First-principles data

formula & space group & theory & average DOS within approximately ±0.2 eV of the Fermi level [states/eV per atom] \\
\hline
Y5InTe4 & I4/m & optB86b-vdW & 0.432 \\